We ran PBEsol on Si [Ia-3, No. 206] (-2.4% biaxial strain in the (001) plane, other dimensions held) and found that its E(ε) − E(0) is 14.62 meV per atom and its half-trace of the in-plane stress tensor (compression negative) is -5.880 GPa. We ran PET-MAD-S 1.6 (machine-learned potential) on Au3Cu [Pm-3m, No. 221] (-1% biaxial strain in the (110) plane) and found that its E(ε) − E(0) is 1.490 meV per atom and its half-trace of the in-plane stress tensor (compression negative) is -1.327 GPa. We ran LDA on hexagonal InGaO3 (-0.75% uniaxial strain along [11-20]) and found that its E(ε) − E(0) is 0.360 meV per atom and its σ_uniaxial (tensile > 0) is -1.356 GPa. We ran vdW-DF3-opt2 on InAl5N4As2 [R3, No. 146] (+0.8% biaxial strain in the (0001) plane) and found that its E(ε) − E(0) is 1.523 meV per atom and its half-trace of the in-plane stress tensor (compression negative) is 1.930 GPa.